Computed values

## Li in Im-3m
r²SCAN+D3 results
bulk modulus B0: 14 GPa
experiment: bulk modulus 11.8 GPa (bcc)